H3 Mg1 N2 Rb1 [Pnma, #62]; r²SCAN+rVV10; n-type DOS effective mass: 0.38 m₀; effective density of states in the conduction band at 300 K: 5.8e+18 cm^-3; ΔE to next CB: 1.48 eV; hole effective mass mp*: 2.0 m₀; hole density-of-states effective mass: 7.3 m₀; valence band effective density of states Nv at 300 K: 4.9e+20 cm^-3
K3 Mn1 O8 Tl3 [R-3m, #166]; r²SCAN; n-type DOS effective mass: 0.45 m₀; effective density of states in the conduction band at 300 K: 7.5e+18 cm^-3; E(next same-spin CB) − E(lowest CB): 0.86 eV; hole effective mass mp*: 2.1 m₀; hole density-of-states effective mass: 2.3 m₀; valence band effective density of states Nv at 300 K: 8.9e+19 cm^-3
Ac2 O5 Ru1 [I4/m, #87]; r²SCAN; n-type DOS effective mass: 6.1 m₀; effective density of states in the conduction band at 300 K: 3.8e+20 cm^-3; E(next same-spin CB) − E(lowest CB): 0.00 eV; hole effective mass mp*: 9.1 m₀; hole density-of-states effective mass: 10 m₀; valence band effective density of states Nv at 300 K: 8.2e+20 cm^-3
C18H6F10 [P-1, #2]; r²SCAN+rVV10; n-type DOS effective mass: 5.7 m₀; effective density of states in the conduction band at 300 K: 3.4e+20 cm^-3; ΔE to next CB: 1.19 eV; hole effective mass mp*: 1.4 m₀; hole density-of-states effective mass: 4.9 m₀; valence band effective density of states Nv at 300 K: 2.7e+20 cm^-3
indium manganite [P2_1/m, #11]; r²SCAN+U; n-type DOS effective mass: 0.53 m₀; effective density of states in the conduction band at 300 K: 9.5e+18 cm^-3; E(next same-spin CB) − E(lowest CB): 0.80 eV; hole effective mass mp*: 2.6 m₀; hole density-of-states effective mass: 7.9 m₀; valence band effective density of states Nv at 300 K: 5.6e+20 cm^-3
Ca3 Mn2 O7 [Cmc2_1, #36]; r²SCAN+U; n-type DOS effective mass: 1.5 m₀; effective density of states in the conduction band at 300 K: 4.4e+19 cm^-3; E(next same-spin CB) − E(lowest CB): 0.01 eV; hole effective mass mp*: 7.7 m₀; hole density-of-states effective mass: 11 m₀; valence band effective density of states Nv at 300 K: 8.7e+20 cm^-3
Ba1 Ca2 O8 Os1 [P-1, #2]; r²SCAN; n-type DOS effective mass: 1.3 m₀; effective density of states in the conduction band at 300 K: 3.8e+19 cm^-3; ΔE to next CB: 0.34 eV; hole effective mass mp*: 2.1 m₀; hole density-of-states effective mass: 3.6 m₀; valence band effective density of states Nv at 300 K: 1.7e+20 cm^-3
Bi2 Br2 Se1 Te1 [P3m1, #156]; r²SCAN+rVV10; n-type DOS effective mass: 0.60 m₀; effective density of states in the conduction band at 300 K: 1.2e+19 cm^-3; ΔE to next CB: 0.70 eV; hole effective mass mp*: 1.2 m₀; hole density-of-states effective mass: 2.6 m₀; valence band effective density of states Nv at 300 K: 1.1e+20 cm^-3
GdYO2Te [I4mm]; r²SCAN; n-type DOS effective mass: 3.7 m₀; effective density of states in the conduction band at 300 K: 1.8e+20 cm^-3; E(next same-spin CB) − E(lowest CB): 0.62 eV; hole effective mass mp*: 0.57 m₀; hole density-of-states effective mass: 3.2 m₀; valence band effective density of states Nv at 300 K: 1.4e+20 cm^-3
Li2PbTcCl8 [P-1]; r²SCAN+rVV10; n-type DOS effective mass: 18 m₀; effective density of states in the conduction band at 300 K: 2e+21 cm^-3; E(next same-spin CB) − E(lowest CB): 0.08 eV; hole effective mass mp*: 2.4 m₀; hole density-of-states effective mass: 4.3 m₀; valence band effective density of states Nv at 300 K: 2.2e+20 cm^-3
F2 Na2 O8 Si1 U2 [I4_1/amd, #141]; r²SCAN; n-type DOS effective mass: 21 m₀; effective density of states in the conduction band at 300 K: 2.4e+21 cm^-3; ΔE to next CB: 0.00 eV; hole effective mass mp*: 2.0 m₀; hole density-of-states effective mass: 5.0 m₀; valence band effective density of states Nv at 300 K: 2.8e+20 cm^-3
F1 O1 Rb3 [C2/c, #15]; r²SCAN+rVV10; n-type DOS effective mass: 0.51 m₀; effective density of states in the conduction band at 300 K: 9e+18 cm^-3; ΔE to next CB: 1.38 eV; hole effective mass mp*: 25 m₀; hole density-of-states effective mass: 16 m₀; valence band effective density of states Nv at 300 K: 1.5e+21 cm^-3